We ran HSE06 on r2SCAN geometries on a hydroxyl's H at interstitial H (charge +1) in amorphous InGaZnO4 quenched at 270 K/ps (remark: such values missed their lab check, which had only other elements; a learned potential made the glass; some sites include a lasting rearrangement of the glass) and found that its ²H quadrupole coupling e²qQ/h (C_Q), average magnitude over the 6 sites with the H-bearing O bonded to 1 In and 2 Zn is 0.248 MHz.

When an H on metal at an O vacancy holding two H (charge 0) in a-Ga-Zn-O (cation ratio Ga:Zn = 1:2) is calculated with HSE06 on r2SCAN geometries (remark: such values missed their lab check, which had only other elements; a learned potential made the glass; some sites include a lasting rearrangement of the glass), the ²H nuclear quadrupole coupling constant C_Q (mean absolute value, 14 sites) is 0.067 MHz, the min. absolute ²H QCC (C_Q, 14 sites) is 0.044 MHz, the magnitude of the ²H NQCC C_Q, highest of 14 sites is 0.103 MHz, the 1σ dispersion in the magnitude of C_Q (e²qQ/h) for ²H over 14 sites is 0.018 MHz, the site-averaged ²H quadrupolar coupling magnitude abs(C_Q) over 6 sites bonded to 1 Ga and 1 Zn is 0.079 MHz and the size of the quadrupole coupling C_Q of ²H, mean over the 5 sites where it's bonded to 2 Zn is 0.053 MHz.